{"compound": "Cu5Co3Ni6", "space_group": "Cm, No. 8", "method": "PET-OMat-S (machine-learned potential)", "lowest Γ-point phonon frequency excluding acoustic modes (imaginary reported as negative) [1/cm]": 81.81}
{"compound": "LaIr2AsSi", "space_group": "I4mm, No. 107", "method": "PBEsol", "lowest Γ-point phonon frequency excluding acoustic modes (imaginary reported as negative) [1/cm]": 96.02}
{"compound": "AgSn2Sb3", "space_group": "Cm, No. 8", "method": "MACE-MPA-0 (machine-learned potential)", "lowest Γ-point phonon frequency excluding acoustic modes (imaginary reported as negative) [1/cm]": 23.11}
{"compound": "C28H30O2S2", "space_group": "P-1, No. 2", "system": "at a pressure of 4 GPa", "method": "rVV10", "remark": "doubtful: the cell isn't fully relaxed", "lowest Γ-point phonon frequency excluding acoustic modes (imaginary reported as negative) [1/cm]": 50.86}
{"compound": "Y2SiSe", "space_group": "R-3m, No. 166", "method": "PBEsol", "lowest Γ-point phonon frequency excluding acoustic modes (imaginary reported as negative) [1/cm]": 135.5}
{"compound": "C22H18Cl2N2Pd", "space_group": "P-1, No. 2", "system": "at a pressure of 6 GPa", "method": "SevenNet-l3i5+D3(BJ) (machine-learned potential)", "lowest Γ-point phonon frequency excluding acoustic modes (imaginary reported as negative) [1/cm]": 82.72}
{"compound": "tetragonal CsO2", "space_group": "I4/mmm, No. 139", "system": "(001) plane strained biaxially by -1.2%", "method": "optB88-vdW", "lowest Γ-point phonon frequency excluding acoustic modes (imaginary reported as negative) [1/cm]": 159.3}
{"compound": "Ba3SnO4", "space_group": "Amm2, No. 38", "method": "SevenNet-0 (machine-learned potential)", "lowest Γ-point phonon frequency excluding acoustic modes (imaginary reported as negative) [1/cm]": -255.7}